Simulation summary

rev-vdW-DF2 predicts that the reaction cyclo[CH(CH3)CH2N(CH3)2SiO]* → SiN(CH2CH(CH3)(O))(CH3)2* on Ni(111) has a Si-O distance in the transition state (breaking bond) of 2.50 Å, a magnitude of the transition state's imaginary frequency (rigid slab) of 68 cm-1, a net Bader charge on the adsorbate in the transition state of 0.47 e and a zero-point correction to the forward barrier of -0.03 eV.